Simulation summary

compound, space group, method, result
monoclinic CuPO4, Cc, r2SCAN+rVV10, "electrons per atom (filled shells, Cu 3d) 9.0; band centre from the valence band top (filled shells, Cu 3d) -2.57 eV; electrons per atom (filled shells, P 3p) 1.0; band centre from the valence band top (filled shells, P 3p) -5.34 eV; electrons per atom (filled shells, O 2p) 4.9; band centre from the valence band top (filled shells, O 2p) -3.27 eV"
SrPd6SiAs3, P-6m2, r²SCAN, "electrons per atom (filled shells, Pd 4d) 9.3; band centre from the Fermi level (filled shells, Pd 4d) -3.61 eV; electrons per atom (filled shells, Si 3p) 2.8; band centre from the Fermi level (filled shells, Si 3p) -4.60 eV; electrons per atom (filled shells, As 4s) 1.7; band centre from the Fermi level (filled shells, As 4s) -11.55 eV"
monoclinic La8IrGe2, C2/m, r²SCAN, "electrons per atom (filled shells, Ge 4s) 1.4; band centre from the Fermi level (filled shells, Ge 4s) -7.91 eV; electrons per atom (filled shells, Ge 4p) 2.9; band centre from the Fermi level (filled shells, Ge 4p) -1.81 eV"
orthorhombic LaNbNi2Sn2, Pmn21, r²SCAN, "electrons per atom (filled shells, Ni 3d) 8.8; band centre from the valence band top (filled shells, Ni 3d) -2.10 eV; electrons per atom (filled shells, Sn 5s) 1.4; band centre from the valence band top (filled shells, Sn 5s) -7.60 eV; electrons per atom (filled shells, Sn 5p) 3.0; band centre from the valence band top (filled shells, Sn 5p) -2.47 eV"
CsK2UF6, R3, r2SCAN+U, "electrons per atom (filled shells, U 5f) 3.2; band centre from the valence band top (filled shells, U 5f) -0.07 eV; electrons per atom (filled shells, F 2p) 5.6; band centre from the valence band top (filled shells, F 2p) -6.31 eV"
tetragonal Ba2Pd3ZnGe4, P-4m2, r²SCAN, "electrons per atom (filled shells, Ba 5p) 6.0; band centre from the Fermi level (filled shells, Ba 5p) -13.16 eV; electrons per atom (filled shells, Pd 4d) 9.3; band centre from the Fermi level (filled shells, Pd 4d) -3.26 eV; electrons per atom (filled shells, Zn 3d) 10; band centre from the Fermi level (filled shells, Zn 3d) -7.35 eV"
monoclinic Ba3NpO6, C2/m, r2SCAN+U, "electrons per atom (filled shells, Ba 5p) 5.9; band centre from the valence band top (filled shells, Ba 5p) -10.83 eV; electrons per atom (filled shells, Np 6d) 1.8; band centre from the valence band top (filled shells, Np 6d) -2.76 eV; electrons per atom (filled shells, Np 5f) 3.6; band centre from the valence band top (filled shells, Np 5f) -1.16 eV"
triclinic C6H20Br2N2O2, P-1, r2SCAN+rVV10, "electrons per atom (filled shells, N 2p) 3.0; band centre from the valence band top (filled shells, N 2p) -6.76 eV; electrons per atom (filled shells, Br 4p) 5.7; band centre from the valence band top (filled shells, Br 4p) -0.34 eV"
hexagonal CaYbNi4Ge2, P-6m2, r²SCAN, "electrons per atom (filled shells, Yb 5d) 1.8; band centre from the Fermi level (filled shells, Yb 5d) -3.61 eV; electrons per atom (filled shells, Yb 4f) 13.7; band centre from the Fermi level (filled shells, Yb 4f) -0.26 eV; electrons per atom (filled shells, Ni 3d) 8.9; band centre from the Fermi level (filled shells, Ni 3d) -1.94 eV"
tetragonal Sr2Cu4AsP3, P-4m2, r²SCAN, "electrons per atom (filled shells, P 3p) 4.3; band centre from the Fermi level (filled shells, P 3p) -3.40 eV"
rhombohedral Ni3TiSn2(PO4)6, R3, r2SCAN+U, "electrons per atom (filled shells, Sn 5p) 0.9; band centre from the valence band top (filled shells, Sn 5p) -6.35 eV; electrons per atom (filled shells, P 3p) 1.1; band centre from the valence band top (filled shells, P 3p) -5.58 eV; electrons per atom (filled shells, O 2p) 5.0; band centre from the valence band top (filled shells, O 2p) -3.50 eV"
BiGaTeO6, P312, r²SCAN, "electrons per atom (filled shells, Ga 4p) 0.7; band centre from the valence band top (filled shells, Ga 4p) -4.41 eV; electrons per atom (filled shells, Te 5s) 0.7; band centre from the valence band top (filled shells, Te 5s) -10.03 eV; electrons per atom (filled shells, Te 5p) 1.3; band centre from the valence band top (filled shells, Te 5p) -5.86 eV"
orthorhombic Ba3AgAl4, Pmmn, r²SCAN, "electrons per atom (filled shells, Ba 5p) 6.0; band centre from the Fermi level (filled shells, Ba 5p) -14.06 eV; electrons per atom (filled shells, Ag 4d) 9.8; band centre from the Fermi level (filled shells, Ag 4d) -5.28 eV; electrons per atom (filled shells, Al 3p) 2.7; band centre from the Fermi level (filled shells, Al 3p) -1.78 eV"
tetragonal Y2Ir4ZnGa3, P-4m2, r²SCAN, "electrons per atom (filled shells, Y 4d) 1.9; band centre from the Fermi level (filled shells, Y 4d) -2.90 eV; electrons per atom (filled shells, Ir 5d) 8.2; band centre from the Fermi level (filled shells, Ir 5d) -2.59 eV; electrons per atom (filled shells, Zn 3d) 9.9; band centre from the Fermi level (filled shells, Zn 3d) -7.29 eV"
tetragonal Zr2Pd9In, P4/mmm, r²SCAN, "electrons per atom (filled shells, Zr 4d) 2.8; band centre from the Fermi level (filled shells, Zr 4d) -3.15 eV; electrons per atom (filled shells, Pd 4d) 9.3; band centre from the Fermi level (filled shells, Pd 4d) -3.00 eV; electrons per atom (filled shells, In 5s) 1.2; band centre from the Fermi level (filled shells, In 5s) -5.66 eV"
tetragonal Cu3GeO4, I-42m, r2SCAN+U, "electrons per atom (filled shells, O 2p) 5.1; band centre from the Fermi level (filled shells, O 2p) -4.88 eV"
triclinic C6H18Cl2N2O4, P1, r2SCAN+rVV10, "electrons per atom (filled shells, C 2p) 2.6; band centre from the valence band top (filled shells, C 2p) -4.60 eV; electrons per atom (filled shells, H 1s) 0.5; band centre from the valence band top (filled shells, H 1s) -5.35 eV; electrons per atom (filled shells, O 2p) 4.8; band centre from the valence band top (filled shells, O 2p) -3.36 eV"
ZrTiCo2Ir2Zn2, P-4m2, r²SCAN, "electrons per atom (filled shells, Ir 5d) 8.2; band centre from the Fermi level (filled shells, Ir 5d) -2.95 eV; electrons per atom (filled shells, Zn 3d) 9.9; band centre from the Fermi level (filled shells, Zn 3d) -7.02 eV"
orthorhombic Y2CoNiGa4, Amm2, r²SCAN, "electrons per atom (filled shells, Y 4d) 2.1; band centre from the Fermi level (filled shells, Y 4d) -2.37 eV; electrons per atom (filled shells, Co 3d) 7.9; band centre from the Fermi level (filled shells, Co 3d) -1.47 eV; electrons per atom (filled shells, Ni 3d) 8.8; band centre from the Fermi level (filled shells, Ni 3d) -1.98 eV"
monoclinic C14H14N8NiO2, P21/c, r2SCAN+rVV10, "electrons per atom (filled shells, Ni 3d) 8.3; band centre from the valence band top (filled shells, Ni 3d) -1.80 eV; electrons per atom (filled shells, C 2p) 2.6; band centre from the valence band top (filled shells, C 2p) -5.50 eV; electrons per atom (filled shells, O 2p) 4.5; band centre from the valence band top (filled shells, O 2p) -4.07 eV"
rhombohedral La8Ir3PdTe4, R-3m, r2SCAN+rVV10, "electrons per atom (filled shells, Pd 4d) 9.3; band centre from the Fermi level (filled shells, Pd 4d) -3.51 eV; electrons per atom (filled shells, Te 5s) 1.6; band centre from the Fermi level (filled shells, Te 5s) -11.37 eV; electrons per atom (filled shells, Te 5p) 4.4; band centre from the Fermi level (filled shells, Te 5p) -3.04 eV"
trigonal Sc3Pd2Cu, P-3m1, r²SCAN, "electrons per atom (filled shells, Sc 3d) 1.8; band centre from the Fermi level (filled shells, Sc 3d) -2.24 eV; electrons per atom (filled shells, Pd 4d) 9.3; band centre from the Fermi level (filled shells, Pd 4d) -3.75 eV; electrons per atom (filled shells, Cu 3d) 9.7; band centre from the Fermi level (filled shells, Cu 3d) -3.29 eV"
Tl2BiInCl6, R3, r2SCAN+rVV10, "electrons per atom (filled shells, In 5s) 1.8; band centre from the valence band top (filled shells, In 5s) -2.22 eV; electrons per atom (filled shells, In 5p) 0.9; electrons per atom (filled shells, Cl 3p) 5.4; band centre from the valence band top (filled shells, Cl 3p) -2.94 eV"
trigonal YSc3C2Te2, P3m1, r²SCAN, "electrons per atom (filled shells, Y 4d) 2.0; electrons per atom (filled shells, Sc 3d) 1.7; electrons per atom (filled shells, C 2p) 3.5; band centre from the Fermi level (filled shells, C 2p) -1.96 eV; electrons per atom (filled shells, Te 5s) 1.7; band centre from the Fermi level (filled shells, Te 5s) -11.71 eV"
hexagonal Cs3Mo2Cl9, P63/mmc, r2SCAN+U+rVV10, "electrons per atom (filled shells, Cs 5p) 6.0; band centre from the valence band top (filled shells, Cs 5p) -6.55 eV; electrons per atom (filled shells, Mo 4d) 4.6; band centre from the valence band top (filled shells, Mo 4d) -2.58 eV; electrons per atom (filled shells, Cl 3p) 5.5; band centre from the valence band top (filled shells, Cl 3p) -2.19 eV"
tetragonal Sc5Ni2Sb, I4/mcm, r²SCAN, "electrons per atom (filled shells, Sb 5p) 4.1; band centre from the Fermi level (filled shells, Sb 5p) -3.43 eV"
hexagonal Nb4AlSnC2, P-6m2, r²SCAN, "electrons per atom (filled shells, Sn 5p) 2.7; band centre from the Fermi level (filled shells, Sn 5p) -4.00 eV; electrons per atom (filled shells, C 2p) 3.1; band centre from the Fermi level (filled shells, C 2p) -4.74 eV"
orthorhombic NbFeAl, Amm2, r²SCAN, "electrons per atom (filled shells, Nb 4d) 4.3; band centre from the Fermi level (filled shells, Nb 4d) -1.98 eV; electrons per atom (filled shells, Fe 3d) 6.7; band centre from the Fermi level (filled shells, Fe 3d) -2.57 eV; electrons per atom (filled shells, Al 3p) 2.4; band centre from the Fermi level (filled shells, Al 3p) -3.38 eV"
tetragonal SrCuAlGe2, I-4m2, r²SCAN, "electrons per atom (filled shells, Cu 3d) 9.8; band centre from the Fermi level (filled shells, Cu 3d) -3.51 eV; electrons per atom (filled shells, Al 3p) 2.2; band centre from the Fermi level (filled shells, Al 3p) -4.99 eV; electrons per atom (filled shells, Ge 4s) 1.4; band centre from the Fermi level (filled shells, Ge 4s) -9.34 eV"
C18H24N6NiS4, C2, r2SCAN+rVV10, "electrons per atom (filled shells, N 2p) 3.5; band centre from the valence band top (filled shells, N 2p) -5.80 eV; electrons per atom (filled shells, H 1s) 0.7; band centre from the valence band top (filled shells, H 1s) -6.56 eV; electrons per atom (filled shells, Ni 3d) 8.6; band centre from the valence band top (filled shells, Ni 3d) -1.33 eV"
Ti5Rh4Cu, P4/mmm, r²SCAN, "electrons per atom (filled shells, Ti 3d) 2.8; band centre from the Fermi level (filled shells, Ti 3d) -2.61 eV; electrons per atom (filled shells, Rh 4d) 8.3; band centre from the Fermi level (filled shells, Rh 4d) -3.66 eV; electrons per atom (filled shells, Cu 3d) 9.6; band centre from the Fermi level (filled shells, Cu 3d) -3.48 eV"
cubic NaYNiH6, F-43m, r²SCAN, "electrons per atom (filled shells, Y 4d) 2.0; band centre from the Fermi level (filled shells, Y 4d) -4.47 eV; electrons per atom (filled shells, Ni 3d) 8.7; band centre from the Fermi level (filled shells, Ni 3d) -3.99 eV; electrons per atom (filled shells, H 1s) 1.3; band centre from the Fermi level (filled shells, H 1s) -5.56 eV"